Simulation summary

* amorphous HfO2 with 6.7 OH per nm², S atom (bonded to 4 F) of intact adsorbed SF4, coverage 0.84 per nm²: r²SCAN ΔSCF on r²SCAN+rVV10 geometries (remark: not checked against measurements; one small patch, and a learned potential made the glass; less sure, as electrons probably drifted into a level that the hole pulls down) XPS chemical shift of S 2p3/2 vs. S bonded to 4 F in SF₄(g) -2.43 eV, S 2p3/2 BE shift due to final-state effects, referenced to S with 4 bonded F neighbors in SF₄ vapor -2.42 eV
* Ru(0001)-(2×2) with 0.25 ML of O in hcp sites, S atom (bonded to O and 2 Cl) of intact adsorbed SOCl2, adsorbed at an areal density of 0.99/nm²: RPBE ΔSCF on r²SCAN+rVV10 geometries (remark: not checked against measurements; at best metastable, as a reacted form is lower) ΔBE(S 2p3/2) vs. S bonded to O and 2 Cl in SOCl₂(g) (adsorbate-free surface work function added) -3.53 eV